Hf2Co2Cu in P4/mbm; r2SCAN; N(E) within ~0.2 eV of EF: 0.932 states/eV per atom
Ga2Al2N3Sb in R3m; PBEsol; formation energy from the elements: -0.6 eV per atom
C26H17F2NO4 in P-1, at 2 GPa; rVV10; first-shell O bond distance (max.): 1.462 Å; volumetric strain: -9.680 %
MnFeHfGa2 in I-4m2; LDA; N(E) within ~0.2 eV of EF: 0.596 states/eV per atom; spin polarisation near the Fermi level: 12.55 %; largest on-site spin moment: 2.247 μB; magnetocrystalline anisotropy energy (positive for an easy axis): 0.345 meV atom⁻¹; magnetocrystalline anisotropy energy density (positive for an easy axis): 3.898 MJ/m³; element-resolved orbital moment for the most magnetic element: 0.013 μB